Computed values

Within PBEsol+SOC, Ge1 Nb2 Si3 Ta2 (space group Pm) ((001) plane strained biaxially by +1.5%, remaining dimensions unchanged) is found to have a calculated bandgap of 0.00 eV.
Within r²SCAN, Se1 Sr3 Te2 (space group P-6m2) is found to have a mass per unit volume of 4.633 g/cm3, a mean NN distance of 3.276 angstrom, a lattice parameter along the a axis of 4.557 angstrom, a lattice parameter c of 11.90 angstrom and a mean radius of the first coordination shell around the strontium site of 3.340 angstrom.
Within LDA, N1 Te3 Zn1 (space group C2/m) is found to have a DOS within ~0.2 eV of E_F of 0.479 states/eV per atom.
Within r2SCAN+rVV10, Te-I is found to have a calculated smallest direct gap of 0.328 eV. Experiment gives it a band gap of 0.32 eV (300 K, direct).